DFT results

PBEsol on HSE06 geometries gives a pair made of C substituting for N and C substituting for B (C<sub>N</sub>–C<sub>B</sub>) in cubic boron nitride (BN) (space group F-43m, cubic) (charge +1, spin 1/2, about Cs symmetry, nucleus: B with 3 N at 1.53 to 1.54 Å and 1 C at 1.72 Å, 1.72 Å from the atom with the most spin) an a<sub>iso</sub>(¹¹B) of 5.22 MHz, an axial part b of the boron-11 hyperfine tensor (where A∥ = a + 2b) of 7.06 MHz, a C<sub>Q</sub>(¹¹B) of 0.36 MHz and an atomic spin population (Voronoi partitioning) of 0.062 electrons.